DFT results

Calculations on Y3Cu2Au (P4/mmm) with r2SCAN meta-GGA yield a hyperbolic window width of 0.00 eV and a mean imaginary part of the interband dielectric function from 800 to 2500 nm of 30.
Calculations on Pd4SrBa (F-43m) with r2SCAN meta-GGA (remark: metallic, and in good metals electrons carry most of the heat) yield a bulk/shear modulus ratio of 2.84, a longitudinal wave velocity of 3.81 km/s, a transverse sound velocity of 1.86 km/s, a mean sound speed of 2.09 km/s, a Debye characteristic temperature of 226 K and a minimum phonon thermal conductivity of 0.55 W m⁻¹ K⁻¹.
With r2SCAN meta-GGA, we obtain for Al4Ni5Mg (P4/mmm) (remark: metallic, and in good metals electrons carry most of the heat) a bulk/shear modulus ratio of 2.20, a longitudinal wave velocity of 6.42 km/s, a transverse sound velocity of 3.42 km/s, a mean sound speed of 3.82 km/s, a Debye characteristic temperature of 495 K and a minimum phonon thermal conductivity of 1.4 W m⁻¹ K⁻¹.
Calculations on BiSn5Se6 (C2/m) with r2SCAN+rVV10 yield a Bi-6s N(EF) per eV per Bi atom of 0.005, a Bi-6p N(EF) per eV per Bi atom of 0.76, a Sn-5s N(EF) per eV per Sn atom of 0.017, a Sn-5p N(EF) per eV per Sn atom of 0.30 and a Se-4p N(EF) per eV per Se atom of 0.063.
Calculations on CeBa2F8 (C2/m) with r2SCAN shifted to the HSE06 gap yield a refractive index along the b axis at 589 nm of 1.64, a refractive index (589 nm, 5° from c) of 1.66 and a refractive index at 589 nm nearly parallel to a* of 1.67.
With r2SCAN+rVV10, we obtain for SrRb6Br8 (R-3) an energy spacing of the two uppermost valence bands of 0.00 eV.
With r2SCAN+U+rVV10, we obtain for C4H6K2MoO11 (P2_1) a n(K 3p) per atom summed over filled states of 6.0, an occupied K 3p band center relative to the valence band maximum of -11.58 eV, a n(Mo 4d) per atom summed over filled states of 3.3, an occupied Mo 4d band center relative to the valence band maximum of -4.39 eV, a n(H 1s) per atom summed over filled states of 0.5 and an occupied H 1s band center relative to the valence band maximum of -5.97 eV.
With r2SCAN meta-GGA, we obtain for YTiAs (P4/nmm) a V/N of 20.2 Å^3/atom.
With r2SCAN meta-GGA, we obtain for Pt3Zn2O8 (C2/m) an effective hole mass along a direction tilted 5° from the c axis of 1.0 m_0, a hole mass along the b-axis of 2.5 m_0 and a hole mass 5° off the bc-plane normal of 2.8 m_0.
With r2SCAN+U, we obtain for Nb2CoCa3O9 (P2_1/c) an effective mass of electrons of 3.50 m_0.
Calculations on GaNiNa2O4 (P2/m) with r2SCAN+U yield a me*[010] of 1.1 m_0, an effective electron mass at 5° to the a direction of 1.8 m_0 and an electron effective mass at 5° from the normal to the ab plane of 3.4 m_0.
With r2SCAN meta-GGA, we obtain for ZnPtTi2 (I4/mmm) a V/N of 15.4 Å^3/atom.
With r2SCAN meta-GGA, we obtain for In4AuIr2 (R-3m) a n(In 5p) per atom summed over filled states of 1.8 and a centroid of the occupied In 5p PDOS (EF = 0) of -3.60 eV.
With r2SCAN meta-GGA, we obtain for Rh4Sc3Y (R-3m) a modulus of rigidity of 50.9 GPa, an elastic modulus (E) of 136 GPa, a Poisson coefficient of 0.34, a density ρ of 7.58 g/cm³, a bulk modulus (K) of 139 GPa and an AU of 0.01.
With r2SCAN meta-GGA, we obtain for In2PdMg8 (Immm) an E_form of -0.22 eV per atom.
With r2SCAN meta-GGA, we obtain for MoAlInO6 (P4_2nm) an average Bader volume of In of 11.3 Å³, an average Bader volume of Al of 3.2 Å³, an average Bader volume of Mo of 8.4 Å³ and an average Bader volume of O of 12.5 Å³.
Calculations on IrCuCa2O6 (C2/m) with r2SCAN meta-GGA yield a calculated direct gap Eg^dir of 0.21 eV and a calculated band gap including spin-orbit coupling of 0.13 eV.
With r2SCAN meta-GGA, we obtain for AuRhNiSc (Pmmm) a spectral reflectance R(λ) at 450 nm of 62 %, a spectral reflectance R(λ) at 550 nm of 61 %, a spectral reflectance R(λ) at 633 nm of 60 % and a spectral reflectance R(λ) at 650 nm of 59 %.
Calculations on ZrRh4Zn2In (P4/mmm) with r2SCAN meta-GGA yield a CIE L* of 77, a CIELAB a* (+ red, − green) of 1, a CIE b* of 0.00 and a C* of 1.
With r2SCAN meta-GGA, we obtain for AlGaCu2Sc4 (R-3m) a n(Ga 4p) per atom summed over filled states of 2.9, a centroid of the occupied Ga 4p PDOS (EF = 0) of -2.06 eV, a n(Al 3p) per atom summed over filled states of 2.9 and a centroid of the occupied Al 3p PDOS (EF = 0) of -2.21 eV.
Calculations on Rb3U3SnSe8 (R-3m) with r2SCAN+rVV10 yield a net magnetization of 0.16 T and a spin polarisation P(EF) of 100 %.
Calculations on Co3Mg2Si (P6_3/mmc) with r2SCAN meta-GGA yield an interband contribution to ε2 at 3 eV of 12 and an interband contribution to ε2 at 5 eV of 8.5.
Calculations on ZnAgBaF7 (P2_1/c) with r2SCAN shifted to the HSE06 gap yield a refractive index extrapolated to infinite wavelength of 1.78, a high-frequency dielectric constant ε∞ of 3.18, a refractive index at 589 nm of 1.90, a long-wavelength Δn of 0.050, an optical birefringence at 589 nm of 0.081 and a direct-transition absorption onset at α = 1 × 10⁴ cm⁻¹ of 2.74 eV.
Calculations on Rh2Co3Se8 (C2/m) with r2SCAN meta-GGA yield a largest on-site spin moment (sphere-integrated) of 2.01 μ_B.